[PBE0@PBE] ordered MoS0.5Se1.5 [C2/m], sheet, 2 layers: IP = 5.4 eV
[PBE+D3] In2S3 [R-3], (11-20) surface, 12.9 Å film: IP = 6.4 eV
[r2SCAN+D3(BJ)-ATM] Hg2ZnS2Se [P3m1], (11-20) surface, 8.3 Å film: IP = 5.9 eV
[DFT-r2SCAN] Sr2HfSnO6 [I4/m], (100) surface, 11.5 Å film: IP = 6.3 eV
[PBE+D3] (0 0 1)-oriented orthorhombic KO4Cl surface, 11.2 Å film: IP = 7.3 eV
[DFT-PBEsol] In2PAs [P3m1], (11-20) surface, 4.2 Å film: IP = 5.5 eV
[DFT-PBE] hafnium oxide (HfO2), (010) film, about 8 Å thick, with Ti for the outermost Hf: IP = 4.8 eV
[DFT-PBEsol] (0 0 1)-oriented ordered Ge0.4Si0.6 surface [C2/m], 10.7 Å film, hydrogen-capped: IP = 4.9 eV